| formula | functional | remark | result |
|---|---|---|---|
| the gas-phase ligand exchange NbCp(CO)4 + Al(CH3)3 → Nb(CH3)(CO)4 + Al(CH3)2Cp | PW6B95-D3(BJ)//ωB97X-D3(BJ) | not checked against measurements; the saddle lies below the separated products; part of the path wasn't followed, so the barrier may be higher | enthalpy of the singlet transition state relative to the separated reactants at 298 K 146.6 kJ mol⁻¹ |
| gas-phase protolysis Pt(MeCp)(CH3)3 + HBr → Pt(MeCp)(CH3)2Br + CH4 | ωB97M-V//ωB97X-D3(BJ) | this method missed its lab check on activation energies | enthalpy of the singlet transition state for step 1 of 2 relative to the separated reactants at 298 K 87.7 kJ mol⁻¹ |